Calculated properties

A Ga atom (bonded to 4 O; 3.43 Å from the defect) at an O vacancy (charge +2; the missing O was bonded to 4 In; nearest metals In at 2.3 Å, In at 2.4 Å, In at 2.4 Å, Zn at 2.8 Å and In at 3.3 Å) in amorphous In-Ga-Zn oxide (In:Ga:Zn = 1:1:2) was studied in HSE06 on r2SCAN geometries (remark: such values missed their lab check; a learned potential made the glass; includes a lasting rearrangement of the glass; the sign means little, as η is near 1), where its quadrupole interaction constant C_Q of the ⁷¹Ga nucleus equals -22.6 MHz.
Within r²SCAN, Mo on W's site next to P on Se's site in 2H-WSe2 (P63/mmc) (2H polytype, at the measured lattice, charge -1) is found to have an avg. Bader charge (2 W sites, 2.6 Å from defect center) of 1.04 e, an avg. Bader charge (2 Se sites, 2.6 Å from defect center) of -0.54 e, a Bader atomic charge at a single Se site (distance to defect centre: 2.7 Å) of -0.54 e, an avg. Bader charge (4 Se sites, 3.5 Å from defect center) of -0.55 e, an avg. Bader charge (2 W sites, 3.5 Å from defect center) of 1.08 e and an avg. Bader charge (3 Se sites, 4.2 Å from defect center) of -0.55 e.
A Cl atom (bonded to Si and Ni of the surface) of reacted NbCl5 (split into Cl3Nb (on Ni and Si), Cl (on Si) and Cl (on Ni and Si)) on clean NiSi(010) (Pnma setting, b the shortest axis) (surface coverage 0.89 nm⁻²) was studied in r2SCAN ΔSCF on r2SCAN+rVV10 geometries (remark: its lab check passed, but had no case like this; the thin slab distorts; the surface is metastable, as it has a lower form; other products may be lower), where its Cl 2p3/2 core-level binding energy relative to E$_F$ (calibrated against one experimental peak) equals 198.24 eV.
Cr on Ti's site in rutile TiO2 (P42/mnm) (net spin 1 μB at charge +1 and 2 μB at charge 0) was studied in HSE06 (remark: depends on the cell's size), where its (+/0) defect level above the top of the valence band equals 0.78 eV and its (+/0) defect level below the bottom of the conduction band equals 2.64 eV.
gaseous NiOF (name: fluorooxonickel) was studied in G0W0@ωB97X-D3(BJ)//ωB97X-D3(BJ) (remark: not checked against measurements), where its binding energy of occupied level 1, counted from the highest, with levels of like energy grouped equals 12.1 eV, its binding energy of occupied level 2, counted from the highest, with levels of like energy grouped equals 12.4 eV, its binding energy of occupied level 3, counted from the highest, with levels of like energy grouped equals 12.5 eV, its binding energy of occupied level 4, counted from the highest, with levels of like energy grouped equals 12.6 eV, its binding energy of occupied level 5, counted from the highest, with levels of like energy grouped equals 12.6 eV and its binding energy of occupied level 6, counted from the highest, with levels of like energy grouped equals 12.6 eV.
Within CCSD(T)//ωB97X-D3(BJ), the gas-phase dissociative electron attachment e⁻ + La(NHMe)3 → La(NHMe)2⁻ + NHMe (remark: not checked against measurements) is found to have a thermodynamic threshold energy at 0 K of 2.87 eV.
Within HSE06+D3(BJ)//r2SCAN+rVV10, Os/β-Si$_3$N$_4$(0001) (single adatom, clean surface) (remark: the same calculation in r2SCAN+rVV10 missed its lab check on metal adatoms; the surface is metastable, as it has a lower form) is found to have an energy change on adsorbing an isolated atom on the surface (negative if bound) of -5.921 eV.
An O atom (bonded to 2 In and 2 Zn; 3.26 Å from the defect) at an O vacancy holding one H (charge -1; as H on metal; the missing O was bonded to 2 In and 2 Zn; nearest metals In at 2.0 Å, Zn at 2.0 Å, In at 2.1 Å, Zn at 2.3 Å and Ga at 3.4 Å) in a-InGaZnO (In:Ga:Zn = 2:1:2) was studied in r²SCAN (remark: such values missed their lab check; a learned potential made the glass; it may ionize in a larger cell; metals trap two of the electrons, and in HSE06 such forms are almost never as stable as charge +1), where its ¹⁷O quadrupolar coupling constant C_Q equals 0.99 MHz and its EFG asymmetry parameter η equals 0.84.
a substrate-free ultrathin film of anatase-type TiO$_2$ (parent space group I41/amd, (101) orientation, 6 cation layers) (2×1 cell, bare faces, 2 lanthanum in place of titanium and 1 oxygen vacancy per 39 Å² cell, dopants in the first cation layer from the surface) was studied in PBEsol on r2SCAN+rVV10 geometries (remark: not checked against measurements), where its solution energy (taking up hexagonal La2O3 and giving off rutile TiO2) equals 0.414 eV per La and its doping-induced change in the vacuum level difference (dopant-side surface minus opposite surface) equals -1.03 eV.
The etch step *HfF4 + HF(g) → *HfF4-F + H (on 1 O) (HF splitting its H-F bond) on fluorinated monoclinic HfO2(-111), with 18.3 F per nm² (at a site where one Hf atom starts bonded to O at 1.96, O at 1.98, O at 2.22, F at 2.01, F at 2.05, F at 2.14, F at 2.34 Å, 1.31 nm² cell) was studied in r2SCAN+rVV10 (remark: not checked against measurements; the surface is metastable, as it has a lower form), where its intrinsic activation energy (relative to the adsorbed reactant) equals 1.26 eV, its transition-state energy relative to the separated reactants equals 0.44 eV and its reverse barrier (from the adsorbed state) equals 0.45 eV.
Within harmonic transition-state theory on optB88-vdW//rev-vdW-DF2, the reaction H2* → 2 H* on Mo(110) precovered with 1.7 PhMe per nm² (A = 1.75 nm²) (remark: the same calculation in rev-vdW-DF2 missed its lab check on clean surfaces' barriers; the search may have missed a lower arrangement of the layer) is found to have a log10(k$_f$/s⁻¹) at 200 °C of 13.0, a log10(k$_f$/s⁻¹) at 300 °C of 13.0, a log10(k$_f$/s⁻¹) at 400 °C of 13.0, a log10 of the reverse reaction rate per site in s⁻¹ at unit coverages and 300 °C of 4.3 and a log10(reaction probability per collision from the gas) at 300 °C, site blocking by the layer ignored of 0.0.
A complex of substitutional tantalum on the hafnium site and substitutional aluminum on the zirconium site ($\mathrm{Ta_{Hf}}$–$\mathrm{Al_{Zr}}$) in ordered Hf$_{0.5}$Zr$_{0.5}$O$_2$ (Pc) (polar orthorhombic phase, Hf and Zr in alternate (001) planes, charge -1, spin 1/2, about C1 symmetry, nucleus: O with 1 Ta at 2.01 Å, 1 Zr at 2.14 Å and 1 Hf at 2.16 Å, 2.01 Å from the atom with the most spin) was studied in HSE06, where its ¹⁷O A-tensor eigenvalue of smallest magnitude equals -1.98 MHz, its principal component of A(¹⁷O) with the second-largest magnitude equals 5.17 MHz, its largest-magnitude principal value of the ¹⁷O hyperfine tensor equals 7.60 MHz and its core correction A$_{1c}$ to the ¹⁷O Fermi-contact hyperfine coupling equals 0.20 MHz.
tetragonal P42/nmc Hf$_{0.5}$Zr$_{0.5}$O$_2$ with La substituting 12.5% of the cation sites and F substituting 6.25% of the anion sites (zero external stress, random alloy modelled by one Hf$_{14}$Zr$_{14}$La$_4$O$_{60}$F$_4$ SQS) was studied in r²SCAN (remark: the same calculation in r2SCAN+rVV10 missed its lab check; the tetragonal cell is distorted, and is tetragonal only on average), where its orientationally averaged static dielectric constant, clamped cell equals 31.0, its smallest principal value of ε$_r$^S (static) equals 26.1, its intermediate principal low-frequency dielectric constant at constant strain, ionic plus electronic equals 31.7 and its highest principal static relative permittivity at constant strain equals 35.2.
Within rev-vdW-DF2, the reaction 1/3 Ru3(CO)12(g) + Al(CH3)3(g) → RuAl(s) + 3/2 C2H6(g) + 4 CO(g) (remark: this method missed its lab check, putting depositions too far uphill) is found to have a reaction energy without zero-point or thermal corrections of 1.00 eV, a Gibbs free energy of reaction at 200 °C and 1 bar partial pressure of each gas of -1.62 eV, a Gibbs free energy of reaction at 300 °C and 1 bar partial pressure of each gas of -2.14 eV and a Gibbs free energy of reaction at 400 °C and 1 bar partial pressure of each gas of -2.64 eV.
The reaction P2(g) → P2* (adsorption of a growth species) on clean (110) surface of AlSb (surface supercell of 1.61 nm²) was studied in RPBE//r2SCAN+rVV10 (remark: not checked against measurements; includes a rearrangement of the surface), where its E$_{ads}$ (negative for exothermic adsorption) equals -0.57 eV.
Within r2SCAN+rVV10, the reaction Sn(NMe2)4 → Sn(NMe2)3* + NMe2* (dissociative adsorption) on bare Si(100), with buckled dimers (p(2×2)) (1.18 nm² cell) is found to have a ΔZPE of adsorption prior to reaction of 0.00 eV and a zero-point correction to the energy of reaction, from isolated reactants to the product of 0.05 eV.
the protonolysis reaction Ni(CH$_2$CHCH$_2$)$_2$(g) + CH$_3$SH(g) → Ni(CH$_2$CHCH$_2$)(CH$_3$S)(g) + CH$_3$CHCH$_2$(g) was studied in PW6B95-D3(BJ)//ωB97X-D3(BJ) (remark: the same calculation in ωB97M-V missed its lab check on transition metals' reaction enthalpies), where its enthalpy of reaction at 298 K equals 6.9 kJ mol⁻¹.
Within HSE06, an interface-adjacent As vacancy in the Al$_2$O$_3$/In$_{0.5}$Ga$_{0.5}$As(001) heterostructure with a cation-terminated In$_{0.5}$Ga$_{0.5}$As surface (interface 1, upper (001) surface of In$_{0.5}$Ga$_{0.5}$As, cation-terminated, adjoining Al$_2$O$_3$: site 7.9 Å within In$_{0.5}$Ga$_{0.5}$As, bonded to 2 Ga + 2 In) (remark: one site in one model; one charge is only metastable; the defect moves or rebonds away from this site; not converged with the cell's size; this method missed its lab check) is found to have a (-2/-3) charge transition level above the a-Al$_2$O$_3$ VBM of 3.39 eV and a separation between the amorphous Al$_2$O$_3$ conduction-band edge and the -2/-3 trap level, E$_C$ − E$_t$ of 2.05 eV.
Fe on Ga's site next to interstitial Li in wurtzite GaN (P63mc) (charge 0, Cs symmetry, local vibrational mode: the 2nd highest of 6, mostly of atoms other than the defect's Li) was studied in r²SCAN (remark: may lie within the host's longitudinal optical band), where its Δω$_{harm}$ (⁷Li → ⁶Li at the defect) equals 5.6 cm^-1.
Au on W's site in amorphous Ni55W45 (mean over sites) was studied in RPBE on r2SCAN geometries (remark: not checked against measurements; a learned potential made the glass; only 1 site gave a value), where its site-substitution energy against elemental bulk Au and W equals 0.78 eV.
Within optB88-vdW on rev-vdW-DF2 geometries, an ordered monolayer of the silanetriol C11H26O3Si (O-H* + R-Si(OH)3 → O-Si(OH)2R* + H2O, R = undecyl) on 4H-SiC(0001), with one OH on each top Si atom (3.49 molecules per nm², 2 per cell) (remark: not checked against measurements; on the hexagonally stacked one of this polytype's two terraces; the silanes aren't cross-linked) is found to have a reaction energy per molecule relative to the uncoated surface and gas-phase molecules (negative = favorable) of -1.73 eV.
Within DD-r2SCAN, a complex of substitutional titanium on the zirconium site and substitutional lanthanum on the zirconium site ($\mathrm{Ti_{Zr}}$–$\mathrm{La_{Zr}}$) in monoclinic ZrO$_2$ (ground-state configuration in each charge state) (remark: the supercell may bias an open shell's anisotropy; not checked against measurements) is found to have a lowest principal elastic dipole moment at charge -2 and E$_F$ = E$_v$ (positive sign: defect expands the lattice) of 9.9 eV, a median eigenvalue of P$_{ij}$ for q = -2 and E$_F$ = E$_v$ (positive = lattice expansion) of 14.1 eV and a largest principal value of the elastic dipole tensor in charge state -2 with the Fermi level at the VBM (positive for lattice expansion) of 26.7 eV.
Within r²SCAN, one additional Ga atom in an amorphous SiOₓ network with x = 1.75 (E$_F$ − E$_{VBM}$ = E$_g$/2) (remark: not checked against measurements; the glass is a bond-switching model) is found to have a stable charge state q of 1 e.
A complex of substitutional nitrogen on the oxygen site and substitutional lithium on the magnesium site ($\mathrm{N_{O}}$–$\mathrm{Li_{Mg}}$) in MgO (charge -1, spin 1/2, about C4v symmetry, nucleus: O with 1 Li at 2.04 Å and 5 Mg at 2.04 to 2.08 Å, 4.27 Å from the atom with the most spin) was studied in r2SCAN on HSE06 geometries, where its ¹⁷O quadrupolar coupling constant C$_Q$ equals 0.60 MHz and its net unpaired spin inside the atomic Voronoi polyhedron equals 0.001 electrons.
Within r2SCAN+rVV10, the reaction Al-N + HCl → Al-Cl + H-N of one molecule with one Al-N bond in amorphous Al3O3N (lowest found in a search over such bonds) (remark: this method missed its lab check on reaction energies; a learned potential made the glass; the search is unsure in glasses with a metal; includes a lasting rearrangement of the glass) is found to have an overall reaction energy from the free gas molecule and guest-free glass to the product (negative if downhill) of -0.12 eV.
Within PBEsol on HSE06 geometries, Cu on Zn's site next to N on O's site in wurtzite ZnO (P63mc) (charge +3, spin 1/2, about Cs symmetry, nucleus: O with 4 Zn at 1.89 to 1.99 Å, 4.05 Å from the atom with the most spin) (remark: may be spin-contaminated) is found to have a Fermi contact hyperfine coupling a$_{iso}$ of ¹⁷O of -0.29 MHz, an anisotropic ¹⁷O hyperfine coupling constant b (A∥ = a + 2b) of -0.16 MHz, a ¹⁷O quadrupolar coupling constant C$_Q$ of -1.14 MHz and a net unpaired spin inside the atomic Voronoi polyhedron of 0.000 electrons.
Within BEEF-vdW on rev-vdW-DF2 geometries, an ordered monolayer of the thiol C10H5F17S (R-SH → RS* + H*, R = 1H,1H,2H,2H-perfluorodecyl, H* on a surface anion) on Al$_2$O$_3$(1-102) (α phase, clean surface) (1-molecule cell, 2.05 molecules/nm²) (remark: not checked against measurements) is found to have a reaction energy per molecule relative to the uncoated surface and gas-phase molecules (negative = favorable) of -1.91 eV.
An ordered monolayer of the alcohol C12H26O (R-OH → RO* + H*, R = dodecyl, H* on a surface anion) on bare rutile GeO2(110) (2.8 molecules per nm², 1 per cell) was studied in rev-vdW-DF2 (remark: not checked against measurements; sensitive to the slab's thickness), where its reaction energy per molecule relative to the uncoated surface and gas-phase molecules (negative = favorable) equals -2.42 eV and its ΔE$_{rxn}$ per unit area (vs uncoated surface + gas, negative if exothermic) equals -6.8 eV/nm².
Within r2SCAN-D4/SMD//B3LYP-D4, Si-O bond breaking by H$_3$PO$_4$(aq) plus H$_3$O⁺(aq) in SiO$_2$ modeled as a Si(OH)$_3$-OSi(OH)$_3$ cluster (3 extra explicit H2O, [preassociated etchant] = 1 M, associative alternative to the lowest-energy path found) (remark: this method missed its lab check) is found to have a free energy of activation ΔG$_{act}$ (25 °C, max. rise from reactants or any prior minimum) of 72.8 kJ mol⁻¹.
The etch step (*CH2)Si(CH3)3 + HCl(g) → *CH3 + SiCl(CH3)3(g) (HCl breaking the last Si-C back bond) on α-cristobalite SiO$_2$ cut along the (101) plane and hydroxylated to 4.9 Q³ Si–OH groups per nm² (in-plane cell area of 1.63 nm²) was studied in RPBE//r2SCAN+rVV10 (remark: not checked against measurements), where its ΔE$_{ads}$ prior to reaction (< 0 when bound) equals -0.01 eV, its reaction energy ΔE$_r$ (free reactants → free products) equals -1.32 eV, its reaction energy from separated reactants to separated products at the most favorable site found equals -1.36 eV, its energy change on forming the adsorbed products from the separated reactants equals -1.20 eV and its desorption energy of the gas-phase product equals -0.13 eV.
Within r2SCAN+rVV10, the reaction Y-O + NH3 → Y-NH2 + H-O of one molecule with one Y-O bond in amorphous Y$_2$Si$_2$O$_7$ network (at a single 2.26 Å bond chosen to give a low transition state and a low product, with the attacked Y bonded to 8 O and the departing O bonded to 1 Si and 2 Y at 98° and 141° to the bond) (remark: a learned potential made the glass; other bonds change too; the attacked bond doesn't fully break) is found to have a ΔE$_{ZPE}$ at the TS (vs. free gas + empty glass) of 0.07 eV and a ZPE(products) − ZPE(free reactant molecule) − ZPE(empty glass) of 0.09 eV.
An O atom (of a hydroxyl; neighbours Zn at 1.91 Å (which has 4 O), In at 2.16 Å (5 O), In at 2.17 Å (6 O); H at 1.073 Å; 1.07 Å from the defect) at interstitial H (charge +1; as a hydroxyl; nearest metals Zn at 2.4 Å, Zn at 2.5 Å, In at 2.6 Å, In at 2.7 Å and In at 2.7 Å) in amorphous In-Zn oxide (In:Zn = 1:3) was studied in r2SCAN with a full core hole (remark: such values missed their lab check; a learned potential made the glass), where its O K-edge XAS onset shift vs. the same atom in the defect-free structure equals 1.63 eV and its centre-of-gravity shift of the O K-edge absorption spectrum with respect to the same atom in the defect-free cell equals 1.37 eV.